{"compound": "hydroxylated monoclinic-phase ZrO2 (-111), bridging OH site density 4.5 per nm²", "system": "reaction O-H* + Zr(NEtMe)4 → O-Zr(NEtMe)3* + HNEtMe (first ligand exchange), 1.33 nm² cell", "method": "r2SCAN+rVV10", "d(Zr-O) of the new bond, product [Å]": 2.34}